{"formula": "initially clean Cu(100) after adsorption of 11.8 H atoms per nm²", "case": "1.01 nm² slab cell", "xc": "r²SCAN+rVV10", "remark": "from a provisional projection", "back-bond strength as mean ICOHP before modification, Cu–Cu bonds that stay intact at surface Cu bonding to 2 added H [eV]": -0.91, "mean ICOHP of remaining copper–copper back bonds after the modification at surface Cu attached to 2 added H [eV]": -0.70}